Q: What does DD-PBE0 on HSE06 geometries give for the complex formed by Ga substituting for Al and an Al vacancy in 2H-aluminum nitride (charge -2, spin 1/2, about Cs symmetry, nucleus: N with 3 Al at 1.79 to 1.80 Å, 3.48 Å from the atom with the most spin, mean of 2 alike)?
A: The ¹⁴N isotropic hyperfine coupling constant is 2.01 MHz, the ¹⁴N anisotropic hyperfine constant b (A∥ = a + 2b) is 1.51 MHz, the ¹⁴N nuclear quadrupole coupling constant is -0.52 MHz and the integrated spin magnetization in the atom's Voronoi volume is 0.027 electrons.